DFT results

## ordered Sc0.8Al0.2N in Immm, no. 71, (010)-plane biaxial strain: +1.6%
PBEsol results
energy relative to the unstrained cell: 7.331 meV/atom
mean in-plane stress, positive in tension: 6.883 GPa

## ordered AlAs0.75Sb0.25 in Cm, no. 8
SevenNet-0+D3(BJ) (machine-learned potential) results
volume: 24.1 Å³/atom